Calculated properties

compound; symmetry; case; functional; remark; result
Si; Fd-3m; Bi on Si's site at the Lomer edge dislocation, Burgers vector 1/2⟨110⟩, line along ⟨110⟩, glide plane (001), core structure: 5/7 ring, one defect per 15.4 Å of line; r²SCAN; the crystal between the cell's cores is strongly sheared; "distance between Bi and its closest neighboring atom at the core, charge +1 2.7 Å; Löwdin charge on Bi at the dislocation core in charge state +1 0.25 e; distance r from the core center, most stable site, charge state +1 3.0 Å; percentage excess in Voronoi volume, in the pristine core, at its preferred site in charge state +1 20.7 %"
a-Si3N4 with 4.3 NH2/nm² and 4.3 NH/nm²; -; "reaction N-[C3H7Cl2Si]* + MoO2Cl2 → N-MoOCl2(O[C3H7Cl2Si])* at a full inhibitor layer of trichloro(propyl)silane (bound by Si(nPr)Cl3 + H* → SiC3H7Cl2* + HCl; 2.6 per nm²), less one molecule per cell,, 1.16 nm² of surface per supercell"; r2SCAN+rVV10; "an unconfirmed saddle; one patch of a glass that a learned potential made; the slab has a lower form"; "Bader net atomic charge of the reacting N at the saddle point -1.88 e; Bader net atomic charge of the reacting Si at the saddle point 3.01 e; Bader net atomic charge of the reacting Mo at the saddle point 2.50 e; Bader net atomic charge of the reacting O at the saddle point -1.04 e"
p(2×2)-O/Ir(111) (0.25 ML, fcc hollow); -; "surface Ir atom (bonded to H and 9 Ir, and to B of the adsorbate; 1.1 Å below the adsorbate-free surface's top heavy atom) beside reacted B2H6 (split into B2H4 (on Ir and O) and 2 × H (on Ir)), adsorbed at a surface density of 0.98 × 10¹⁴ per cm²"; r2SCAN on r2SCAN+rVV10 geometries; other products may be lower; "Ir Bader charge (ground state) -0.18 e; q_Bader(Ir) with the core hole (hole charge included) -0.34 e"
gallium(III) arsenide; No. 216; tensile loading in the [100] direction, uniaxial stress state; r²SCAN; -; "true stress at 1% tensile strain 0.88 GPa; true stress at 2.5% tensile strain 2.25 GPa; true stress at 5% tensile strain 4.56 GPa; true stress at 7.5% tensile strain 6.96 GPa; true stress at 10% tensile strain 9.32 GPa; true stress at 12.5% tensile strain 11.6 GPa"
Br⁻ formation from gas-phase CClBr3⁻ by neutral loss of CClBr2; -; -; ωB97M-V//ωB97X-D3(BJ); not checked against measurements; fragmentation energy at 0 K 0.43 eV
diamond-cubic germanium; No. 227; point defect Re_{Ge}, q = -1, no scattering by free electrons or holes; r2SCAN + T-matrix and Boltzmann transport; this method missed its lab check on dopants that give free carriers; "defect density threshold for 10% suppression of κph at T = 300 K 1.3e+19 per cm³; defect density threshold for 50% suppression of κph at T = 300 K 2.4e+20 per cm³"
the gas-phase dissociative ionization e⁻ + BCl3(py) → BCl2(py)⁺ + Cl + 2 e⁻; -; py: pyridine; r2SCAN-D4//ωB97X-D3(BJ); not checked against measurements; thermochemical onset at 0 K 9.73 eV
a-InGaZnO (In:Ga:Zn = 1:3:6); -; Ga atom (bonded to 4 O at 1.84 to 1.91 Å) (the higher in coupling of 2 such), defect-free, melt-quenched sample 3; HSE06 on r2SCAN geometries; "such values missed their lab check; a learned potential made the glass"; ⁷¹Ga quadrupole coupling constant (C_Q) 12.5 MHz